Benchmark for Pt12Si5 (I4/m)

Density
- calculated, r2SCAN meta-GGA: 16.42 g/cm³
- experiment: 16.11 g/cm³ (β, Ni12P5 type)